Relaxed structures from a DFT study of these cases:
- bulk tetragonal (P4mm) KNbO3; stress-free
- bulk CsCl-type RuAl; stress-free
- a shorted capacitor of tetragonal (P4mm) KNbO3 (001) between Ru-ended RuAl(001) electrodes; 16 cation planes thick, ending in NbO2 below and KO above, CsCl-type RuAl strained to fit the film, abrupt single-domain model

They can include metastable forms, forms that only their symmetry keeps from distorting, and reference structures, such as a clean host or a free molecule. Many lattices were held, and may come from another functional. Learned potentials proposed many of the starting structures, and made any amorphous part.

A periodic stack of film and electrode (6 Al, 8 K, 8 Nb, 24 O and 8 Ru atoms), relaxed in r2SCAN+rVV10 with its third lattice vector free:
54
Lattice="3.9696 0 0 0 3.9696 0 1.9848 0 43.9529" pbc="T T T"
K 3.97 0 0.051
O 1.985 0 1.969
O 3.97 1.985 1.969
Nb 1.985 1.985 2.075
K 3.97 0 4.037
O 1.985 1.985 3.972
O 1.985 0 5.989
O 3.97 1.985 5.99
Nb 1.985 1.985 6.099
O 1.985 1.985 7.995
K 3.97 0 8.057
O 1.985 0 10.011
O 3.97 1.985 10.012
Nb 1.985 1.985 10.121
O 1.985 1.985 12.017
K 3.97 0 12.08
O 1.985 0 14.036
O 3.97 1.985 14.036
Nb 1.985 1.985 14.145
O 1.985 1.985 16.043
K 3.97 0 16.105
O 1.985 0 18.063
O 3.97 1.985 18.063
Nb 1.985 1.985 18.173
K 3.97 0 20.133
O 1.985 1.985 20.072
O 1.985 0 22.094
O 3.97 1.985 22.095
Nb 1.985 1.985 22.203
K 3.97 0 24.145
O 1.985 1.985 24.103
O 1.985 0 26.121
O 3.97 1.985 26.121
Nb 1.985 1.985 26.233
K 3.97 0 27.931
O 1.985 1.985 28.152
Ru 1.985 1.985 30.241
Ru 3.97 0 30.591
Al 1.985 0 32.012
Al 3.97 1.985 32.011
Ru 3.97 0 33.572
Ru 1.985 1.985 33.601
Al 1.985 0 35.174
Al 3.97 1.985 35.17
Ru 3.97 0 36.759
Ru 1.985 1.985 36.753
Al 1.985 0 38.322
Al 3.97 1.985 38.303
Ru 3.97 0 39.882
Ru 1.985 1.985 39.881
O 3.97 0 41.968
O 1.985 1.985 41.968
Nb 3.97 1.985 41.987
O 3.97 1.985 43.908

A periodic stack of film and electrode (6 Al, 8 K, 8 Nb, 24 O and 8 Ru atoms), relaxed in r2SCAN+rVV10 with its third lattice vector free:
54
Lattice="3.9696 0 0 0 3.9696 0 1.9848 0 44.0219" pbc="T T T"
K 3.97 0 0.148
O 1.985 0 1.871
O 3.97 1.985 1.871
Nb 1.985 1.985 1.971
O 1.985 1.985 3.852
K 3.97 0 3.957
O 1.985 0 5.879
O 3.97 1.985 5.879
Nb 1.985 1.985 6.011
O 1.985 1.985 7.888
K 3.97 0 7.972
O 1.985 0 9.914
O 3.97 1.985 9.915
Nb 1.985 1.985 10.049
O 1.985 1.985 11.926
K 3.97 0 12.008
O 1.985 0 13.955
O 3.97 1.985 13.955
Nb 1.985 1.985 14.089
K 3.97 0 16.049
O 1.985 1.985 15.968
O 1.985 0 18
O 3.97 1.985 18
Nb 1.985 1.985 18.134
O 1.985 1.985 20.014
K 3.97 0 20.095
O 1.985 0 22.048
O 3.97 1.985 22.049
Nb 1.985 1.985 22.18
K 3.97 0 24.14
O 1.985 1.985 24.063
O 1.985 0 26.097
O 3.97 1.985 26.098
Nb 1.985 1.985 26.219
O 1.985 1.985 28.108
K 3.97 0 28.165
O 1.985 0 30.082
O 3.97 1.985 30.084
Nb 1.985 1.985 30.229
Ru 1.985 0 32.178
Ru 3.97 1.985 32.181
Al 3.97 0 33.733
Al 1.985 1.985 33.768
Ru 1.985 0 35.305
Ru 3.97 1.985 35.306
Al 3.97 0 36.886
Al 1.985 1.985 36.889
Ru 1.985 0 38.487
Ru 3.97 1.985 38.464
Al 3.97 0 40.07
Al 1.985 1.985 40.07
Ru 1.985 0 41.478
Ru 3.97 1.985 41.911
O 3.97 1.985 43.819
